{"compound": "(100) SnP₂N₄ surface", "space_group": "No. 35", "system": "outermost layer half a layer of Sn₄N₄, subsurface 4 P", "method": "DFT (r2SCAN)", "outward relaxation of surface Sn atoms relative to the slab center [Å]": 0.50, "outward relaxation of surface N atoms relative to the slab center [Å]": 0.04}
{"compound": "(001) β-CaSiO₃ surface", "space_group": "No. 2", "system": "outermost layer O, subsurface Ca and SiO", "method": "DFT (r2SCAN)", "outward relaxation of surface O atoms relative to the slab center [Å]": -0.15}
{"compound": "(010) Cs₂TeO₄ surface", "space_group": "No. 62", "system": "outermost layer O, subsurface Cs₂TeO₂", "method": "DFT (r2SCAN)", "outward relaxation of surface O atoms relative to the slab center [Å]": -0.24}
{"compound": "BaMgSi", "space_group": "P4/nmm", "system": "(100) surface, ending in half a plane of BaMgSi over BaMgSi", "method": "DFT (r2SCAN)", "outward relaxation of surface Ba atoms relative to the slab center [Å]": -0.03, "outward relaxation of surface Mg atoms relative to the slab center [Å]": -0.22, "outward relaxation of surface Si atoms relative to the slab center [Å]": -0.28}
{"compound": "(101̄2) 2H-CuInO₂ surface", "system": "outermost layer O, subsurface CuO", "method": "DFT (r2SCAN)", "outward relaxation of surface O atoms relative to the slab center [Å]": -0.44}
{"compound": "strontium gallium aluminum telluride (SrGaAlTe₄)", "space_group": "No. 125", "system": "(100) surface plane, outermost layer 2 Te, subsurface SrGaAl", "method": "r2SCAN+rVV10", "outward relaxation of surface Te atoms relative to the slab center [Å]": 0.08}
{"compound": "palladium boride (Pd₃B)", "space_group": "No. 182", "system": "(101̄1) surface plane, outermost layer half a layer of Pd, subsurface Pd and Pd", "method": "DFT (r2SCAN)", "outward relaxation of surface Pd atoms relative to the slab center [Å]": -0.12}
{"compound": "Ba2AgMoO6", "space_group": "C2/m", "system": "(20-1) surface, ending in half a plane of Ag over BaO2", "method": "DFT (r2SCAN)", "outward relaxation of surface Ag atoms relative to the slab center [Å]": -0.09}
{"compound": "Ti3AlN", "space_group": "Cmcm", "system": "(130) surface, ending in Al over 3 Ti", "method": "DFT (r2SCAN)", "outward relaxation of surface Al atoms relative to the slab center [Å]": -0.01}
{"compound": "TbMoO4F", "space_group": "P21/c", "system": "(10-2) surface, ending in O over F and 2 O", "method": "DFT (r2SCAN)", "outward relaxation of surface O atoms relative to the slab center [Å]": -0.53}
{"compound": "rubidium manganese telluride (Rb₂MnTe₂)", "space_group": "No. 72", "system": "(010) surface plane, outermost layer Rb, subsurface Te", "method": "r2SCAN+rVV10", "outward relaxation of surface Rb atoms relative to the slab center [Å]": -0.02}
{"compound": "barium titanium oxide (Ba₄Ti₃O₁₀)", "space_group": "No. 42", "system": "(010) surface plane, outermost layer BaO, subsurface TiO₂", "method": "DFT (r2SCAN)", "outward relaxation of surface Ba atoms relative to the slab center [Å]": -0.01, "outward relaxation of surface O atoms relative to the slab center [Å]": -0.02}
{"compound": "Na₂UO₂(BO₃)", "space_group": "No. 63", "system": "(100) surface plane, outermost layer Na (out of NaO), subsurface O (out of NaO) and UO₃B", "method": "r2SCAN+U", "outward relaxation of surface Na atoms relative to the slab center [Å]": -0.67}
{"compound": "Ni-Pd compound Ni₃Pd₂", "space_group": "No. 166", "system": "(011̄2) surface plane, outermost layer Pd, subsurface Ni", "method": "DFT (r2SCAN)", "outward relaxation of surface Pd atoms relative to the slab center [Å]": 0.09}
{"compound": "(0001) ErMg₂ Laves phase surface", "system": "outermost layer half a layer of Mg, subsurface Er", "method": "DFT (r2SCAN)", "outward relaxation of surface Mg atoms relative to the slab center [Å]": -0.15}
{"compound": "PbSn3Te4", "space_group": "Cmmm", "system": "(110) surface, ending in half a plane of PbSn over 2 Te", "method": "r2SCAN+rVV10", "outward relaxation of surface Sn atoms relative to the slab center [Å]": -0.41, "outward relaxation of surface Pb atoms relative to the slab center [Å]": -0.32}